DFT results

WMo₁₁ [Immm], neutral molybdenum vacancy (site 5 of 5), calculated in a cell of 24 atoms by HISS -> density of states within about 0.4 eV of the Fermi level 0.471 states/eV per atom
Heusler Rh2CuSn [Fm-3m], (110) surface, 6.5 Å film by PBEsol -> theoretical band gap 0.00 eV
KBiS2 [P-3m1], (11-20) surface, 8.1 Å film by optB86b-vdW -> electron affinity 2.73 eV
Zr₂FeSi₂ (100) [P4/mbm], 12.3 Å thick film by r2SCAN+rVV10 -> surface energy 2.42 J/m2
RbScO₂ (110) [I4̄2d], 8.4 Å thick film by SevenNet-0 (machine-learned potential) -> surface energy 0.89 J/m2
CaPdIn2 [Cmcm], (001) surface, 11.6 Å film by r2SCAN -> surface energy 1.11 J/m2
Cu2InAlSe4 [I-42m] by PET-OMat-S (machine-learned potential) (remark: without LO-TO splitting) -> top optical phonon 351 cm-1
Ru₂RhAl₃ [P3̄m1], neutral ruthenium vacancy, calculated in a cell of 36 atoms by PBEsol -> density of states within about 0.4 eV of the Fermi level 0.522 states/eV per atom